DFT results

Q: What does PBE0@PBE give for InGa3Se4 (P3m1) (+1.5% uniaxial strain along [11-20])?
A: The computed smallest direct gap is 1.774 eV.

Task: estimate the HSE06@PBE result for Ga3Al2P4As (Cm).
Answer: computed smallest direct gap 2.576 eV

Task: estimate the HSE06@PBE result for Mg2PBr (P-6m2).
Answer: computed smallest direct gap 1.619 eV

Q: What does PBE0@PBE give for InGaP2 (P3m1)?
A: The computed smallest direct gap is 2.172 eV.
Measurements on Ga0.5In0.5P (alloy, F-43m) find a band gap of 1.9 eV (298 K, direct, random alloy (disordered Ga/In)).

Task: estimate the PBEsol result for Zn4TeSSe2 (Pm).
Answer: computed smallest direct gap 0.657 eV

Q: What does rSCAN give for AgNaCl2 (R-3m)?
A: The computed smallest direct gap is 3.203 eV.

Task: estimate the LDA result for Al2PAs (P3m1).
Answer: computed smallest direct gap 2.058 eV

Task: estimate the PW91 result for a free-standing 2D crystal of CdSn3O4.
Answer: computed smallest direct gap 1.609 eV

Task: estimate the LDA result for NbVO5 (Pnma).
Answer: computed smallest direct gap 1.870 eV

Task: estimate the RPBE+D3 result for BiSbO4 (Cmmm) (+2.4% uniaxial strain along [001], other dimensions held).
Answer: computed smallest direct gap 1.674 eV

Task: estimate the LDA result for HfPtS4 (P2/m).
Answer: computed smallest direct gap 0.791 eV

Task: estimate the PBEsol result for CdZnS2 (P3m1) (+3% biaxial strain in the (10-10) plane).
Answer: computed smallest direct gap 0.955 eV

Task: estimate the GW (G0W0 from PBE) result for Se5S (P1).
Answer: computed smallest direct gap 1.977 eV

Q: What does PBE0 give for sulvanite-type Cu3TaSe4 (+0.8% uniaxial strain along [111])?
A: The computed smallest direct gap is 3.753 eV.

Q: What does HSE06@PBE give for AlN (+0.75% biaxial strain in the (0001) plane)?
A: The computed smallest direct gap is 5.437 eV.
When unstrained AlN (wurtzite, P63mc) is measured, the band gap is 6.2 eV (298 K).

Task: estimate the LDA result for SiGe5N8 (Pm).
Answer: computed smallest direct gap 3.136 eV